crystal, symmetry, functional, volume [Å³/atom]
ScLaGe, I4/mmm, r2SCAN, 26.1
Nb8N9, I-4m2, r2SCAN, 10.7